DFT results

r2SCAN+rVV10 run on GeSe2 glass, one H2 molecule, at one cell's bottleneck, in a ring of 11 Ge and 11 Se atoms, centred 2.54 Å from the nearest atom of the undisturbed glass, closest contact H to Se 2.60 Å (remark: not checked against measurements; a learned potential made the glass) finished: overall permeation barrier along the optimal minimum-energy path (MEP) through the glass, referenced to the isolated gas species = 0.23 eV, migration energy Em (deepest site to the peak of the lowest-barrier path across the glass) = 0.33 eV, ΔE_ZPE for the barrier to permeation = 0.09 eV
r2SCAN on r2SCAN+rVV10 geometries run on GeS2 glass, one Xe atom (remark: not checked against measurements; a learned potential made the glass; in some cells the barrier is only a lower bound for its path, or the top is approximate, as no saddle converged) finished: median Ea for permeation (highest transition state on the easiest route through the glass vs. the free gas, n = 5 cells) = 1.27 eV, overall diffusion barrier along the optimal minimum-energy path (MEP) through the glass, referenced to the lowest-energy site (5-cell median) = 1.08 eV